Computed values

Within r²SCAN+U+rVV10, CoTeO4 (P2/m) is found to have an rms vibrational amplitude of Co in the a direction at 298 K of 0.134 Å, a square root of the b-axis mean-square displacement of Co at 298 K of 0.064 Å, an rms displacement of Co along c at 298 K of 0.068 Å, an rms vibrational amplitude of Te in the a direction at 298 K of 0.102 Å, a square root of the b-axis mean-square displacement of Te at 298 K of 0.051 Å and an rms displacement of Te along c at 298 K of 0.059 Å.